Calculated properties

formula; space group; case; functional; remark; result
Ni5Sc; P6/mmm; -1.6% uniaxial strain along [0001]; RPBE; -; magnetization M 0.27 μ_B/atom
NbO4V; I-4m2; spins alternating (001) planes; PBE; doubtful: it includes the strain energy of another functional's geometry; energy relative to the ferromagnetically initialized configuration 12.17 meV per V atom
NaAgSn; P63/mmc; -; LDA; -; computed band gap Eg 0.00 eV
A15 SiV3; Pm-3n; +1% biaxial strain in the (111) plane; PET-MAD-S 1.6 (machine-learned potential); -; lowest optical phonon frequency at Γ (imaginary shown as negative) 168.8 1/cm